Computed values

HfCl4 adsorbed on a full inhibitor layer of acetic acid (bound by AcOH → C2H3O2* + ½ H2; 6.7 per nm²) on clean Cu(111) (in-plane cell area 1.48 nm²) was studied in r²SCAN+rVV10 (remark: the inhibitors move aside, over an unknown barrier), where its shortest distance from the molecule's Hf to an inhibitor's O equals 2.02 angstrom, its Hf height of the precursor above the pristine layer's top heavy atom equals 2.2 angstrom and its net Bader charge on the adsorbed molecule equals -0.16 e.